formula, symmetry, functional, C44 [GPa], isotropic Poisson ratio (VRH), isotropic aggregate VP [km s⁻¹], "speed of sound (shear waves, polycrystal) [km s⁻¹]", Debye temperature derived from elastic moduli [K]
Ni5Co3Si4, "P3m1, #156", SevenNet-l3i5 (machine-learned potential), 47.16, 0.394, 6.279, 2.623, 398.5